First-principles data

| Compound | Space group | Case | Functional | Calculated maximum bandgap in the neighbourhood of the Fermi energy [eV] | Calculated energy of the lowest unoccupied state relative to the highest occupied state [eV] |
|---|---|---|---|---|---|
| In4AlP4As | I-4m2 | Zn substituting for In (next to 4 P), 12.5% Zn | HSE06 | 1.486 | 0.000 |